Calculated properties

With HSE06, we obtain for a Ti substitutional on Ga (TiGa) in zinc-blende AsGa [F$\bar{4}$3m] (charge -1, spin 1, about Td symmetry, nucleus: As with 3 Ga at 2.42 to 2.43 Å and 1 Ti at 2.54 Å, 2.54 Å from the atom with the most spin, mean of 4 alike) a quadrupole coupling eQVzz/h of ⁷⁵As of -124 MHz, a field-gradient asymmetry η of 0.00, a net spin on the atom (in its Voronoi cell) of 0.014 electrons, a net s spin on the atom (in its PAW sphere) of -0.004 electrons, a net p spin on the atom (in its PAW sphere) of -0.020 electrons and a net d spin on the atom (in its PAW sphere) of 0.007 electrons.

Calculations on lithium- and titanium-codoped wurtzite GaN, with 8.33% and 16.7% of cation sites occupied, respectively (zero stress, single Ga$_{36}$Ti$_{8}$Li$_{4}$N$_{48}$ SQS, homogeneous polarization switching via the nonpolar h-BN-like phase) with HSE06 on r²SCAN+rVV10 geometries yield a calculated band gap (at the transition state) of 2.1 eV.

With r2SCAN, we obtain for a Ga atom (bonded to 4 O; 3.29 Å from the defect) at an O vacancy holding two H (charge +2; as one H on metal and a hydroxyl; the missing O was bonded to 1 In, 2 Ga and 1 Zn; nearest metals Ga at 1.8 Å, Ga at 2.3 Å, In at 2.4 Å, Zn at 2.8 Å and Ga at 3.4 Å) in amorphous multicomponent oxide with In, Ga and Zn cations in a mole ratio of 2:3:1 (remark: not checked against measurements; a learned potential made the glass; without the cell's charged background, about 0.2 eV higher per unit of positive charge; with the core hole its sign may differ) an initial-state Ga 1s binding-energy shift (relative to its element's mean in the defect-free film) of 0.31 eV and an initial-state Ga 1s binding-energy shift (relative to the same atom without the defect) of 0.17 eV.

Calculations on aqueous complex formation ([Cu(H$_{2}$O)$_{6}$]^2+ + C$_{6}$H$_{15}$NO$_{3}$ = [Cu(C$_{6}$H$_{15}$NO$_{3}$)(H$_{2}$O)]^2+ + 5 H$_{2}$O) (ligand, in any protonation state: triethanolamine) with ωB97M-V/C-PCM//B3LYP-D4 with no outer waters (remark: the same calculation in ωB97M-V/SMD missed its lab check; a structure keeps a stray imaginary mode) yield a log10 of the binding constant at 25 °C of 12.4.

Calculations on the HfN film grown by thermal ALD from sequential HfCl4 and (CH3)2NNH2 exposures, in that order, on Hf/N-terminated HfN(100) (doses: 10 Pa for 2 s then 100 Pa for 10 s, with 5 s purges) with a mean-field microkinetic model on rev-vdW-DF2 (worse than guessing on published processes) (remark: this model missed its lab check; the model lacks some of a nitride's states, so a lack of growth may be false; no growth of HfN; that may be false, as this functional puts deposition too far uphill) yield a net Hf growth per cycle (400 °C) of 0.013 atoms/nm² and a net N growth per cycle (400 °C) of 0.018 atoms/nm².

Calculations on Ca on Al's site next to N on O's site in alpha-Al2O3 [R-3c] (charge -1, spin 1/2, about C1 symmetry, nucleus: O with 3 Al at 1.81 to 1.93 Å and 1 Ca at 2.29 Å, 2.72 Å from the atom with the most spin) with PBEsol on HSE06 geometries yield an isotropic ¹⁷O hyperfine coupling a of -3.37 MHz, an axial ¹⁷O hyperfine coupling b (A∥ = a + 2b) of -2.75 MHz, a quadrupole coupling eQVzz/h of ¹⁷O of 3.13 MHz and a net spin on the atom (in its Voronoi cell) of 0.015 electrons.

With r²SCAN-D4/SMD//B3LYP-D4, we obtain for the aqueous cleavage of the Si-Ge bond of SiH-Ge at a corner of a ten-atom cage cut from silicon and capped with H, as on a (111) face, with Si elsewhere (a cluster model of SiGe) by water (neat H₂O, associative path, 3 added explicit H₂O) (remark: this method missed its lab check) a Gibbs energy of the reactant complex relative to the separated reactants (25 °C) of 18.9 kJ/mol, a Gibbs energy of the first transition state relative to the separated reactants (Si-O forms and 2 H transfers, 25 °C) of 94.0 kJ/mol, a Gibbs energy of the first intermediate relative to the separated reactants (adduct, 25 °C) of 89.4 kJ/mol, a Gibbs energy of the second intermediate relative to the separated reactants (with the bond broken and a new group on the center, 25 °C) of 98.5 kJ/mol, a Gibbs energy of the third transition state relative to the separated reactants (2 H transfers, 25 °C) of 94.8 kJ/mol and a Gibbs energy of the product complex relative to the separated reactants (25 °C) of -1.9 kJ/mol.

With PBEsol, we obtain for the (332) surface plane of NTi [Fm$\bar{3}$m] (Ti-terminated (111) terraces with unreconstructed steps, runner-up edge termination in PBEsol at μ halfway between the pure-element limits, least-coordinated atom Ti with 2 neighbours, N-poor by 0.33 atoms per period relative to bulk plus terraces) (remark: not checked against measurements) a surface energy (chemical potentials midway between the pure elements' limits) of 4.1 J/m2.

Calculations on a surface Al atom (bonded to H and 3 N; 0.1 Å above the adsorbate-free surface's top heavy atom; one of 2 alike) beside reacted Si2H6 (split into H4Si2 (on N) and 2 × H (on Al)) on clean (10$\bar{1}$0)-oriented AlN surface (surface coverage 1.08 nm⁻²) with HSE06 ΔSCF on r²SCAN+rVV10 geometries (remark: its lab check passed, but had no case like this; its calibration, in a metal, may not carry over; other products may be lower) yield a core-level Al 2p3/2 binding energy (from the vacuum level of the adsorbate-free surface, calibrated to one measured line) of 77.76 eV.

Calculations on an Ag substitutional on Ga (AgGa) in α-GaN (charge +1, spin 3/2, about C3v symmetry, nucleus: N with 3 Ga at 1.95 to 1.96 Å and 1 Ag at 2.14 Å, 2.14 Å from the atom with the most spin, mean of 4 alike) with HSE06 yield an isotropic ¹⁴N hyperfine coupling a of 8.20 MHz, an axial ¹⁴N hyperfine coupling b (A∥ = a + 2b) of 7.46 MHz, a quadrupole coupling eQVzz/h of ¹⁴N of 2.91 MHz, a field-gradient asymmetry η of 0.01, a net spin on the atom (in its Voronoi cell) of 0.514 electrons and a net s spin on the atom (in its PAW sphere) of 0.015 electrons.

With rev-vdW-DF2, we obtain for the band of the Hf-Cl stretch of Cl bonded to Hf (one mode per cell) at the reacting site after the step O-H* + HfCl4 → O-HfCl3* + HCl on hydroxylated wurtzite ZnO(0001), with 5.6 bridging OH per nm² (1.1 nm² cell) (remark: such values missed their lab check in r2SCAN+rVV10; the slab has an unscreened polarization field; the product may have lower forms) a harmonic wavenumber of 364 cm-1.

With DD-r²SCAN, we obtain for the S vacancy (VS) in tungstenite (S$_{2}$W) [P6$_{3}$/mmc] (total magnetic moment 0 μB for q = 0 and 1 μB for q = -1) a transition level above valence band (0/-1) of 1.06 eV and a transition level below conduction band (0/-1) of 0.45 eV.